| Formula | Space group | Case | Theory | Formation energy [eV/atom] |
|---|---|---|---|---|
| CsIr<sub>3</sub>O<sub>6</sub> | P6<sub>3</sub>/mcm, No. 193 | NM calculation | r2SCAN | -0.9 |
| Pt<sub>4</sub>Sn<sub>5</sub> | P6<sub>3</sub>/mmc, No. 194 | - | BEEF-vdW | -0.5 |
| orthorhombic CsPbBr<sub>3</sub> | - | - | r2SCAN+rVV10 | -1.5 |
| K<sub>2</sub>Sr<sub>8</sub>Te<sub>9</sub> | P2/m, No. 10 | - | vdW-DF-cx | -1.6 |
| ordered Hf<sub>0.875</sub>Ti<sub>0.125</sub>O<sub>2</sub> | P-1, No. 2 | - | r2SCAN | -3.7 |
| HfWMoC<sub>2</sub>N<sub>2</sub>H<sub>2</sub> | P3m1, No. 156 | - | r2SCAN+rVV10 | -0.6 |
| Y<sub>2</sub>CoCuGa<sub>2</sub> | Pmc2<sub>1</sub>, No. 26 | - | r2SCAN | -0.5 |
| Ag<sub>16</sub>In<sub>16</sub>PSe<sub>15</sub>S<sub>15</sub>At | P1, No. 1 | - | HSEsol | -0.5 |